Calculated properties

When Pt2Ni12Si7 (P-6) is calculated with SevenNet-l3i5 (machine-learned potential), the bulk modulus is 207 GPa.
We ran HISS on ordered Ta0.5Nb0.5 (R-3m, no. 166) and found that its bulk modulus is 208 GPa.
When NbVMn2 (P4/mmm, no. 123) is calculated with r2SCAN, the bulk modulus is 240 GPa.
When LuTeH (P-6m2, no. 187) is calculated with PBEsol, the bulk modulus is 80 GPa.
We ran r2SCAN on BaEu2Cu6Al3 (C2/m) and found that its bulk modulus is 58 GPa.
When TiNi3Al4 (I4/mmm, no. 139) is calculated with PBEsol, the bulk modulus is 147 GPa.
When CoPtNi3 (I4mm, no. 107) is calculated with MACE-MPA-0 (machine-learned potential), the bulk modulus is 215 GPa.
We ran r2SCAN on NbMo2C3 (P-62c, no. 190) and found that its bulk modulus is 332 GPa.
When CoAu2AgIn (P3m1, no. 156) is calculated with PBEsol, the bulk modulus is 120 GPa.
When ZnSiO3 (Pnma, no. 62) is calculated with SevenNet-0 (machine-learned potential), the bulk modulus is 225 GPa. Measurements on ZnSiO3 (ilmenite) find a bulk modulus of 216 GPa (K' assumed 4, static compression XRD).
When Fe5CoPt4 (Pmmm, no. 47) is calculated with EAM (force field), the bulk modulus is 193 GPa.
When ScInSi2O7 (C2, no. 5) is calculated with MACE-MPA-0 (machine-learned potential), the bulk modulus is 150 GPa.
We ran PBEsol on HfTa2NbN4 (P3m1, no. 156) and found that its bulk modulus is 334 GPa.
When Ta3Nb2Pt (Cmmm, no. 65) is calculated with MACE-MPA-0 (machine-learned potential), the bulk modulus is 226 GPa.
When Sr4PSbI2 (P2/m) is calculated with r2SCAN, the bulk modulus is 27 GPa.
We ran PET-MAD-S 1.6 (machine-learned potential) on SrLaCu2As2 (P-3m1) and found that its bulk modulus is 67 GPa.
When BaSr5N3H3 (P31m, no. 157) is calculated with PBEsol, the bulk modulus is 40 GPa.
When LaYFe2CGe2 (Cm) is calculated with PET-OMat-S (machine-learned potential), the bulk modulus is 97 GPa.
When La2Pd3AgP4 (P-4m2, no. 115) is calculated with PBEsol, the bulk modulus is 131 GPa.
When W5Ir4Ni (P4/mmm, no. 123) is calculated with PET-OMat-S (machine-learned potential), the bulk modulus is 304 GPa.
We ran PET-OMAD-S+D3(BJ) (machine-learned potential) on Cs4BaSrCd2As4 (I-42m) and found that its bulk modulus is 26 GPa.
When HfRuNiZn (Pmmm, no. 47) is calculated with HSE06, the bulk modulus is 180 GPa.
We ran EAM (force field) on FeCo2Al8 (Immm, no. 71) (remark: not the ground state; doubtful: it relaxed to a cell whose proportions differ from the given one's by over 8%) and found that its bulk modulus is 89 GPa.
When V2Se3 (Cm) is calculated with MACE-MPA-0 (machine-learned potential), the bulk modulus is 30 GPa.
We ran PET-OMAD-S+D3(BJ) (machine-learned potential) on Be4CdTe5 (I-4m2, no. 119) and found that its bulk modulus is 58 GPa.
When Ni5Ga6 (Immm, no. 71) is calculated with SevenNet-0 (machine-learned potential), the bulk modulus is 143 GPa.
We ran PBEsol on Hf5MnFe4 (P4/mmm, no. 123) and found that its bulk modulus is 184 GPa.
We ran r2SCAN on Sr2CaP2O8 (R-3m, no. 166) and found that its bulk modulus is 102 GPa.
We ran PET-OMat-S (machine-learned potential) on Ti2WNi (Cmmm, no. 65) and found that its bulk modulus is 164 GPa.
When Ag7InSn2 (C2/m) is calculated with r2SCAN, the bulk modulus is 83 GPa.
We ran PET-OMAD-S (machine-learned potential) on Sr3Tl6As4P2 (P-1, no. 2) and found that its bulk modulus is 42 GPa.
We ran PBEsol on Rb2WClI3Br2 (Cm, no. 8) and found that its bulk modulus is 12 GPa.